Computed values

| formula | space group | method | calculated least direct gap [eV] |
|---|---|---|---|
| Ba2VO4 | P21/c | HSE | 2.72 |